1. zircon VGdO4, -1% equibiaxial strain in (110): LAK electron effective mass m* 1.13 m₀
2. Sc4C2TeSe (space group #160): r2SCAN+D3(BJ) electron effective mass m* 0.93 m₀
3. PbMgSSe (space group #156): r2SCAN electron effective mass m* 0.45 m₀
4. Ag2TaNbO6 (space group R-3): PBEsol electron effective mass m* 0.45 m₀